First-principles data

At the HSE06 level, BaSrIrH₅ [P4/nmm, no. 129] shows a computed band-gap energy of 0.8 eV.
According to HSE06, WOsSn [F4̄3m, no. 216] has a computed band-gap energy of 0.3 eV.
According to r²SCAN, Sr₂TaO₃(BO₃) [P2₁/m, no. 11] has a computed band-gap energy of 4.0 eV.
According to HSE06+D3, Cs₄BiBr₃ [C2/m, no. 12] has a computed band-gap energy of 1.0 eV.
According to r²SCAN, RbMnFeSe3 [C2221] has a computed band-gap energy of 0.7 eV.
At the r2SCAN+U level, Mn3VF8 [P-31m] shows a computed band-gap energy of 1.8 eV.
At the HSE06 level, Na₄CdS₃ [Imm2, no. 44] shows a computed band-gap energy of 3.0 eV.
According to r²SCAN, CsLa₃O₅ [R3m, no. 160] has a computed band-gap energy of 3.3 eV.
At the HSE06 level, AlHS₂ [Cmc2₁, no. 36] shows a computed band-gap energy of 2.8 eV.
At the HSE06 level, B₅CN [C2, no. 5] shows a computed band-gap energy of 2.6 eV.
At the HSE06 level, RbF₃ [R3̄m, no. 166] shows a computed band-gap energy of 4.4 eV.
At the QSGW level, vacancy-ordered double perovskite K₂PdCl₆ shows a computed band-gap energy of 4.2 eV.